DFT results

## NaSrRhF6 in P312
PBEsol results
Hill shear modulus: 20.93 GPa
modulus of elasticity (Hill average): 56.03 GPa
C$_{11}$: 82.22 GPa
C$_{12}$: 47.70 GPa
C$_{13}$: 48.75 GPa